Simulation summary

compound & space group & functional & result \\
\hline
monoclinic Ta5W11 & Pm, No. 6 & r2SCAN & second-largest principal plasma energy ħω_p as a fraction of the largest 0.99; flat-surface solar absorptance 37 %; visible light transmittance of a film 10 nm thick 20 %; Q_LSP (−ε′/ε″) at 633 nm 0.11; reflectivity at 633 nm 59 %; polarised reflectance contrast ΔR at 633 nm 1 points \\
orthorhombic CdBeS2 & Pna2_1, No. 33 & phonons at Γ and the response to a field (r²SCAN+rVV10) & DC dielectric constant specified in the AMSET settings 8.6; effective polar optical phonon energy ħω_po 40 meV \\
Sr6HfO8 & Fm-3m & HSE06 & calculated minimum direct band gap 5.12 eV; calculated electronic band gap E_g with SOC included 5.08 eV \\
monoclinic Y6As5S & C2/m, No. 12 & r2SCAN & net spin moment 0.0 Bohr magnetons per atom \\